{"compound": "the gas-phase dissociative electron attachment e⁻ + Mo(NMe2)2 → Mo(NMe2) + NMe2⁻", "method": "PBE0-D3(BJ)//ωB97X-D3(BJ)", "remark": "not checked against measurements", "thermochemical threshold energy at 0 K [eV]": 2.69}
{"compound": "the gas-phase dissociative electron attachment e⁻ + Hf(SiMe3)(OMe)3 → Hf(SiMe3)(OMe)2 + OCH3⁻", "method": "B2GP-PLYP-D3(BJ)//ωB97X-D3(BJ)", "remark": "not checked against measurements", "thermochemical threshold energy at 0 K [eV]": 4.10}